DFT results

| crystal | symmetry | case | functional | remark | unrelaxed E_sep (opening δ = 1.4 Å) [J/m²] | unrelaxed E_sep (opening δ = 1.9 Å) [J/m²] | unrelaxed E_sep (opening δ = 2.6 Å) [J/m²] | unrelaxed E_sep (opening δ = 3.6 Å) [J/m²] | ideal work of separation (rigid, fully separated) [J/m²] |
|---|---|---|---|---|---|---|---|---|---|
| iridium oxide | P42/mnm, no. 136 | decohesion between adjacent (100) planes, rutile phase, oxygen termination on both faces, cut through a 0.53 Å interlayer gap | r²SCAN | r2SCAN probably overstates the clean faces' magnetism | 4.232 | 4.721 | 4.953 | 5.034 | 5.047 |